Simulation summary

TiMnGa (P-62m) by r²SCAN → largest site-resolved magnetic moment 3.31 μB, μ_0M_s 0.54 T, spin polarization ratio at the Fermi energy (absolute value) 7 %, energy by which FM order is favored over the best competing order 125.6 meV per magnetic atom
Eu3NbO6 (P2_1/c) by r²SCAN → largest site-resolved magnetic moment 6.49 μB, μ_0M_s 1.63 T, energy by which FM order is favored over the best competing order 5 meV per magnetic atom
Fe4CoRhPd2 (I4/mmm) by r²SCAN → largest site-resolved magnetic moment 3.29 μB, μ_0M_s 1.79 T, spin polarization ratio at the Fermi energy (absolute value) 73 %, energy by which FM order is favored over the best competing order 104 meV per magnetic atom
LiNi3O6 (R3) by r2SCAN+U → largest site-resolved magnetic moment 1.12 μB, μ_0M_s 0.13 T, spin polarization ratio at the Fermi energy (absolute value) 100 %, energy by which FM order is favored over the best competing order 27 meV per magnetic atom
ThMnRhP2 (P4_2/mmc) by r²SCAN → largest site-resolved magnetic moment 3.44 μB, μ_0M_s 0.00 T, spin polarization ratio at the Fermi energy (absolute value) 0.0 %, energy by which FM order is favored over the best competing order -89 meV per magnetic atom
LiMo2O4 (R3m) by r²SCAN (remark: the magnetic order is undecided) → largest site-resolved magnetic moment 1.17 μB, μ_0M_s 0.00 T, spin polarization ratio at the Fermi energy (absolute value) 0.0 %, energy by which FM order is favored over the best competing order -4 meV per magnetic atom
LiFeWO4Cl (P21/m) by r2SCAN+U → largest site-resolved magnetic moment 3.40 μB, μ_0M_s 0.00 T, energy by which FM order is favored over the best competing order -21 meV per magnetic atom
hexagonal Gd2O3 (P-3m1) by r²SCAN → largest site-resolved magnetic moment 6.84 μB, μ_0M_s 0.00 T, energy by which FM order is favored over the best competing order -5 meV per magnetic atom